Calculated properties

amorphous SiO2 with 4.1 OH per nm², reaction O-H* + Hf(OiPr)4 → O-Hf(OiPr)3* + iPrOH (Hf(OiPr)4 = tetraisopropoxohafnium) at a full inhibitor layer of bis(dimethylamino)dimethylsilane (bound by SiMe2(NMe2)2 + H* → SiC4H12N* + C2H7N; 2.1 per nm²), less one molecule per cell,, 1.45 nm² cell, gas at 10 Pa
functional: transition-state theory on optB88-vdW//r2SCAN+rVV10
remark: not checked against measurements; one patch of a glass that a learned potential made; the reference layer relaxed to a lower form; the separated products may be too high; the slab has a lower form; with estimated vibrations
E_A (Arrhenius) for volatile product desorption at 250 °C: 0.94 eV
log10 of the first-order rate constant for desorption of the gaseous product in s⁻¹ at 250 °C: 8.6

amorphous Al2O3 with 7.2 OH per nm², reaction O-H* + Ru(EtCp)2 → O-Ru(EtCp)* + EtCpH (Ru(EtCp)2 = bis(ethylcyclopentadienyl)ruthenium) at a full inhibitor layer of (dimethylamino)trimethylsilane (bound by SiMe3(NMe2) + H* → SiC3H9* + C2H7N; 2.7 per nm²), less one molecule per cell,, 1.11 nm² cell, gas at 10 Pa
functional: transition-state theory on rev-vdW-DF2//r2SCAN+rVV10
remark: not checked against measurements; one patch of a glass that a learned potential made; the slab has a lower form; with estimated vibrations
E_A (Arrhenius) for volatile product desorption at 250 °C: 1.01 eV
log10 of the first-order rate constant for desorption of the gaseous product in s⁻¹ at 250 °C: 10.4